First-principles data

hexagonal Zr5Al3C (10-10)/cubic InP (110) | r2SCAN+rVV10 | minimum atom–atom distance between film and substrate 2.44 angstrom | interface dipole potential 0.330 eV
face-centered cubic Al (100)/chalcopyrite-type ZnSnSb2 (100) | r2SCAN+rVV10 | minimum atom–atom distance between film and substrate 2.60 angstrom | interface dipole potential -0.0272 eV
face-centered cubic Rh (100)/cubic InAs (100) | r2SCAN+rVV10 | minimum atom–atom distance between film and substrate 2.40 angstrom | interface dipole potential -0.520 eV
face-centered cubic Al (111)/trigonal MgAl2C2 (0001) | r2SCAN+rVV10 | minimum atom–atom distance between film and substrate 2.13 angstrom | interface dipole potential 0.537 eV
cubic YB6 (111)/trigonal BaMg2As2 (0001) | r2SCAN+rVV10 | minimum atom–atom distance between film and substrate 2.30 angstrom | interface dipole potential 0.848 eV
cubic RuAl (100)/cubic K2PtCl6 (100) | r2SCAN+rVV10 | minimum atom–atom distance between film and substrate 2.32 angstrom | interface dipole potential 0.542 eV
Im-3m K(110) on Fm-3m Cs2GeF6(110) | r2SCAN+rVV10 | minimum atom–atom distance between film and substrate 2.77 angstrom | interface dipole potential 0.858 eV
P63/mmc PtSb(10-10) on P4/nmm LaCuOS(001) | r2SCAN+rVV10 | minimum atom–atom distance between film and substrate 2.46 angstrom | interface dipole potential -0.0139 eV